1. scheelite-type barium molybdate(VI) (I4_1/a), -1.5% isotropic strain within the (001) plane: r²SCAN elastic strain energy 2.625 meV per atom, ⟨σ∥⟩ (tension positive) -1.702 GPa
2. alpha-titanium (P6_3/mmc), +1.2% isotropic strain within the (10-10) plane: EAM (force field) elastic strain energy 2.753 meV per atom, ⟨σ∥⟩ (tension positive) 2.046 GPa
3. AlGa3N4 (P3m1), +1.2% isotropic strain within the (0001) plane: PET-MAD-S 1.6 (machine-learned potential) elastic strain energy 4.270 meV per atom, ⟨σ∥⟩ (tension positive) 5.035 GPa
4. wurtzite gallium(III) nitride, ε_biax = +3% in the (11-20) plane, all other strains zero: BEEF-vdW elastic strain energy 25.07 meV per atom, ⟨σ∥⟩ (tension positive) 10.78 GPa
5. wurtzite indium(III) antimonide, ε_biax = -4.5% in the (0001) plane, all other strains zero: GGA-PBEsol (remark: doubtful: two programs disagree under PBEsol) elastic strain energy 50.92 meV per atom
6. BaSrTe2 (P4/mmm), +1% uniaxial strain along [001]: WC elastic strain energy 1.121 meV per atom, stress along the uniaxial loading direction (positive for tension) 0.874 GPa
7. Ag3Te4V (P-43m), ε_biax = +2% in the (110) plane, all other strains zero: r²SCAN elastic strain energy 3.521 meV per atom, ⟨σ∥⟩ (tension positive) 0.825 GPa
8. MgTe (Fm-3m), +1.5% biaxial strain in the (001) plane, other dimensions held: PET-OMat-S (machine-learned potential) elastic strain energy 3.975 meV per atom, ⟨σ∥⟩ (tension positive) 1.515 GPa